Computed values

compound, space group, case, functional, result
ZnIn2O4, -, sheet, HSE06+D3(BJ), calculated band-gap energy 0.0 eV
fcc Au, -, "+1.5% biaxial strain in the (111) plane, other dimensions held", r2SCAN, mean nearest-neighbour distance 2.932 angstrom; shortest Au–neighbor distance in the first coordination shell 2.932 angstrom; longest Au–X distance (X = first-shell neighbor) 2.961 angstrom
Hf2Sn, "I4/mmm, no. 139", -1.5% biaxial strain in the (001) plane, HSE06, Fermi-surface average of v_F 4.532 10⁵ m/s; energy difference ΔE with respect to the unstrained lattice 6.828 meV/atom; mean in-plane stress σ_∥ (positive = tensile) -3.349 GPa
Ni4SnSi3, "Cmm2, no. 35", -, WC, average DOS within approximately ±0.2 eV of the Fermi level 0.289 states/eV per atom